DFT results

- a free-standing (100) film of 8 cation layers cut from tetragonal (P42/nmc) ZrO2, indexed on a 3.6 × 3.6 × 5.2 Å cell, with 1 HF taken up on each face per 37 Å² cell: r2SCAN+rVV10 (remark: not checked against measurements; sensitive to the arrangement of H) abs. face-to-face vacuum-level offset 0.00 eV
- substrate-free HfO2 film 8 cation layers thick, cut parallel to the (100) plane of the tetragonal P42/nmc crystal, planes indexed using lattice constants 3.6, 3.6, 5.2 Å, after adsorption of 3 HCl on each face of the 37 Å² cell: r2SCAN on r2SCAN+rVV10 geometries (remark: not checked against measurements; some molecules are loosely bound and turn easily; sensitive to the arrangement of H) abs. face-to-face vacuum-level offset 0.00 eV
- a free-standing (010) film of 2 cation layers cut from polar orthorhombic (Pca21) Hf0.5Zr0.5O2, polar axis c, Hf and Zr in alternate planes, with 2 H2O taken up on each face per 27 Å² cell: r2SCAN on r2SCAN+rVV10 geometries (remark: not checked against measurements; sensitive to the arrangement of H) abs. face-to-face vacuum-level offset 0.00 eV
- unsupported (100) thin film of brookite-phase TiO2 with 6 cation layers, planes indexed using lattice constants 9.2, 5.4, 5.1 Å, after adsorption of 1 NH3 on each face of the 28 Å² cell: PBEsol on r2SCAN+rVV10 geometries (remark: not checked against measurements; sensitive to the arrangement of H) abs. face-to-face vacuum-level offset 0.00 eV
- isolated slab of 6 cation layers cleaved from bulk rutile SnO2 (P42/mnm) along the (101) plane, HF adsorbed on both faces, 3 per 27 Å² on each: LDA on r2SCAN+rVV10 geometries (remark: not checked against measurements; some molecules are loosely bound and turn easily; sensitive to the arrangement of H) abs. face-to-face vacuum-level offset 0.00 eV
- (001) slab in vacuum with 6 cation layers cleaved from bulk θ-Al2O3 (space group C2/m), planes indexed in a 11.8 × 2.9 × 5.6 Å lattice, (2×1) surface mesh, loading of 1 NH3/34 Å² on each face: LDA on r2SCAN+rVV10 geometries (remark: not checked against measurements; sensitive to the arrangement of H) abs. face-to-face vacuum-level offset 0.00 eV